First-principles data

Q: What does rev-vdW-DF2//r²SCAN+rVV10 give for the reaction O-H* + AlCl3 → O-AlCl2* + HCl on methylated amorphous SiO2 (a model of SiOCH), with 2.8 Si-CH3 and 1.4 OH per nm² (1.45 nm² cell) (remark: r2SCAN+rVV10 missed its lab check on barriers; a lower path may exist; one patch of a glass that a learned potential made; the slab may have a lower form)?
A: The barrier height measured from the adsorbed state is 0.67 eV and the ΔETS (vs. separated reactants) is -0.57 eV.

Task: estimate the HSE06-D3(BJ)//r²SCAN+rVV10 with a ωB97M-V cluster correction result for the etch step (*Si)GeH2(OH) + HCl(g) → *SiH + GeH2Cl(OH)(g) (HCl breaking the last Ge-Si back bond) on (111) surface of silicon with every outermost atom terminated by a single hydrogen atom (1.15 nm² surface cell) (remark: r2SCAN+rVV10 missed its lab check on barriers).
Answer: barrier height ΔE‡ above the adsorbed pre-reaction complex 1.92 eV, transition state energy ETS referenced to the free reactants 1.54 eV and reverse activation barrier with respect to the adsorbed final state 2.13 eV

Task: estimate the rev-vdW-DF2//r²SCAN+rVV10 result for the reaction Mo(CO)5* + H2 → Mo(CO)5(H2) (which leaves the surface) on TiN(111), with a full layer of O in the places of the next N, and H on one O in three, carrying the product of Mo(CO)6 → Mo(CO)5* + CO (0.93 nm² supercell) (remark: not checked against measurements; the precursor's own reaction is doubtful).
Answer: barrier height measured from the adsorbed state 0.81 eV, ΔETS (vs. separated reactants) 0.70 eV and energy change of reaction from isolated reactants to adsorbed products 0.08 eV

Task: estimate the HSE06-D3(BJ)//r²SCAN+rVV10 result for the reaction C4H7O2* + H* → C3H8 + CO2* at a full inhibitor layer of butanoic acid (bound by nPrCOOH + NH2* → C4H7O2* + NH3; 4.3 per nm²) on amorphous Si3N4 with 4.3×10¹⁴ cm⁻² NH2 and 4.3×10¹⁴ cm⁻² NH (1.16 nm² supercell) (remark: r2SCAN+rVV10 missed its lab check on layers' densities and losses; its edge-sharing tetrahedra may be unusually reactive; one patch of a glass that a learned potential made; the slab has a lower form).
Answer: kinetic barrier 3.77 eV, E_rxn, adsorbed final state 0.26 eV, ΔE_rxn (separated products) 0.58 eV and desorption energy E_des of the gas-phase product 0.33 eV

Q: What does optB88-vdW//r²SCAN+rVV10 give for the reaction Mo(cht)(CO)3 → Mo(cht)(CO)2* + CO* (Mo(cht)(CO)3 = tricarbonyl(cycloheptatriene)molybdenum) at a full inhibitor layer of aniline (bound by aniline → C6H6N* + ½ H2; 2.6 per nm²) on Mo (110), bare (1.54 nm² supercell) (remark: not checked against measurements; a higher saddle may lie on the way; from a constrained structure, not a true saddle; its electronic state is in doubt)?
A: The barrier height measured from the adsorbed state is 2.10 eV.

Task: estimate the rev-vdW-DF2//r²SCAN+rVV10 result for the reaction Hf(MeCp)2Me(OMe) → C14H19HfO* + H* (by C-H scission; Hf(MeCp)2Me(OMe) = methoxo(methyl)bis(methylcyclopentadienyl)hafnium) at a full inhibitor layer of acetic acid (bound by AcOH → C2H3O2* + ½ H2; 7.4 per nm²) on bare W(110) (1.48 nm² cell) (remark: not checked against measurements; from a constrained structure, not a true saddle; its electronic state is in doubt; the inhibitors move aside, over an unknown barrier).
Answer: barrier height measured from the adsorbed state 5.02 eV

Q: What does rev-vdW-DF2//r²SCAN+rVV10 give for the reaction AcOH → OAc* + H* (by O-H scission; AcOH = acetic acid) on amorphous WO3, OH coverage 4.1 nm⁻² (native WOx model) (1.46 nm² supercell) (remark: r2SCAN+rVV10 missed its lab check on barriers; a higher saddle may lie on the way; an unconfirmed saddle; one patch of a glass that a learned potential made)?
A: The barrier height measured from the adsorbed state is 0.86 eV and the ΔETS (vs. separated reactants) is -0.18 eV.

Q: What does rev-vdW-DF2//r²SCAN+rVV10 give for the reaction Mo(NtBu)2(NMe2)2 → C12H29MoN4* + H* (by C-H scission; Mo(NtBu)2(NMe2)2 = bis(tert-butylimido)bis(dimethylamido)molybdenum) on Cu (111), bare (1.48 nm² supercell) (remark: r2SCAN+rVV10 missed its lab check on barriers)?
A: The barrier height measured from the adsorbed state is 1.06 eV and the ΔETS (vs. separated reactants) is -0.17 eV.

Task: estimate the optB88-vdW//r²SCAN+rVV10 result for the reaction C3H9OSi* + H2O → C3H10OSi + OH* at a full inhibitor layer of chlorotrimethylsilane (bound by SiMe3Cl + H* → SiC3H9* + HCl; 2.5 per nm²) on a-HfO2 slab with 6.7 surface OH per nm² (1.19 nm² supercell) (remark: r2SCAN+rVV10 missed its lab check on layers' densities and losses; one patch of a glass that a learned potential made).
Answer: barrier height measured from the adsorbed state 1.07 eV, ΔETS (vs. separated reactants) 0.12 eV, energy change of reaction from isolated reactants to adsorbed products -0.14 eV, overall energy change of reaction from isolated reactants to isolated products 0.59 eV and desorption energy E_des of the gas-phase product 0.74 eV

Task: estimate the r²SCAN+rVV10 result for the reaction O-H* + O-HfCl3* → (O)2HfCl2* + HCl (later ligand exchange; following O-H* + HfCl4 → O-HfCl3* + HCl; the grafted Hf is bonded to one O and two OH of the surface) on hydroxylated α-Al2O3(0001) surface (15.3 bridging OH nm⁻²) (1.37 nm² surface cell) (remark: this method missed its lab check on barriers; a lower path may exist).
Answer: activation energy barrier (Ea) 1.77 eV, ΔE‡_rev (referenced to an intermediate) 0.82 eV and overall energy barrier including desorption (largest rise from any state to a later one) 2.18 eV

Q: What does r²SCAN+rVV10 give for the reaction Hf(NMe2)4 → Hf(NMe2)3* + NMe2* (dissociative adsorption) on bare Ge(100)-p(2×2), buckled-dimer reconstruction (1.28 nm² surface cell) (remark: this method missed its lab check on barriers)?
A: The ΔE‡ (from the adsorbed state) is 0.45 eV, the relative energy of the transition state (zero = separated reactants) is -2.50 eV and the activation energy of the reverse reaction is 0.14 eV.

Q: What does RPBE//r²SCAN+rVV10 give for the reaction Si2H6(g) → SiH3* + SiH3* (dissociative adsorption) at the two atoms of one dimer (bare Ge and bare Ge) on H-precovered Si0.5Ge0.5(001)-(2×1), reaction site excepted, under −2.0% epitaxial strain to match Si (2.36 nm² surface cell) (remark: r2SCAN+rVV10 missed its lab check on barriers; one random arrangement of the alloy)?
A: The ΔE‡ (from the adsorbed state) is 0.61 eV, the relative energy of the transition state (zero = separated reactants) is 0.95 eV, the activation energy of the reverse reaction is 2.12 eV and the ΔE‡_overall, largest rise from any state to a subsequent one is 0.95 eV.

Q: What does RPBE//r²SCAN+rVV10 give for the reaction H* + H* → H2(g) (recombinative desorption) at neighbouring atoms of two dimers in one row (Si-H and C-H) on otherwise clean silicon (001)-(2×1) surface (2.36 nm² surface cell) (remark: r2SCAN+rVV10 missed its lab check on barriers; a state with two lone dangling bonds may have a lower, spin-polarized form)?
A: The activation energy barrier (Ea) is 2.52 eV and the Eb,rev referenced to the adsorbed products is 0.99 eV.

Task: estimate the r²SCAN+rVV10 result for the reaction Si-N + NH3 → Si-NH2 + H-N of one molecule with one Si-N bond in amorphous-phase Hf2Si2O5N2 (N bound to 3 Si is displaced from Si with 2 O and 2 N ligands, at a single representative 1.69 Å bond forming Si–N–Si angles of 120° and 151°) (remark: barely checked against measurements; a learned potential made the glass; other bonds change too; probably about 0.2 eV too low, to judge by coupled cluster on molecules; the search is unsure in glasses with a metal; includes the molecule's move from another atom, where it may react more easily; the attacked bond doesn't fully break).
Answer: reaction barrier measured from the molecule's most stable state beside the bond 3.84 eV

Task: estimate the r²SCAN on r²SCAN+rVV10 geometries result for the reaction Si-O + H2O → Si-OH + H-O of one molecule with one Si-O bond in amorphous-phase Y2Si2O7 (at a 1.66 Å scissile bond chosen as representative, where the attacked silicon has 4 O ligands and the leaving oxygen binds 1 Si and 2 Y at 99° and 126° to the bond) (remark: barely checked against measurements; a learned potential made the glass; other bonds change too; probably about 0.2 eV too low, to judge by coupled cluster on molecules; the search is unsure in glasses with a metal; includes the molecule's move from another atom, where it may react more easily; a higher saddle may lie on the way).
Answer: reaction barrier measured from the molecule's most stable state beside the bond 0.65 eV

Q: What does r²SCAN+rVV10 give for the reaction N2H4 → NHNH2* + H* (dissociative adsorption) on bare Ru(0001) facet (1.01 nm² surface cell) (remark: this method missed its lab check on barriers)?
A: The ΔE‡ (from the adsorbed state) is 0.93 eV, the relative energy of the transition state (zero = separated reactants) is -0.96 eV and the activation energy of the reverse reaction is 1.73 eV.

Q: What does rev-vdW-DF2 on r²SCAN+rVV10 geometries give for the reaction Si-O + H2 → Si-H + H-O of one molecule with one Si-O bond in organosilicate glass (SiCOH) with one methyl group to three Si (modelled as Si30C10O55H30) (at the bond with the lowest transition state found) (remark: barely checked against measurements; the glass is a bond-switching model; probably about 0.2 eV too low, to judge by coupled cluster on molecules)?
A: The reaction barrier measured from the molecule's most stable state beside the bond is 2.19 eV.

Task: estimate the RPBE//r²SCAN+rVV10 result for the etch step SOCl2(g) → Cl (on 1 Ti) + SOCl (on 1 O and 1 Ti) (SOCl2 breaking its S-Cl bond) on adsorbate-free anatase TiO2(101) (1.16 nm² surface cell) (remark: not checked against measurements).
Answer: barrier height ΔE‡ above the adsorbed pre-reaction complex 0.87 eV, transition state energy ETS referenced to the free reactants 0.95 eV, reverse barrier height 1.01 eV and effective activation energy Ea,eff (greatest rise from any state to any later state) 0.95 eV

Q: What does RPBE//r²SCAN+rVV10 give for the reaction Mg(C5H5)2(g) → MgC5H5* + C5H5* (dissociative adsorption; MgC5H5 goes to the As atom and C5H5 to the Ga atom) at two bonded surface atoms (bare Ga and bare As) on clean GaAs(110) surface (1.35 nm² surface cell) (remark: r2SCAN+rVV10 missed its lab check on barriers; the saddle covers only part of the step)?
A: The ΔE‡ (from the adsorbed state) is 0.74 eV, the relative energy of the transition state (zero = separated reactants) is 1.05 eV, the activation energy of the reverse reaction is 0.45 eV and the ΔE‡_overall, largest rise from any state to a subsequent one is 1.05 eV.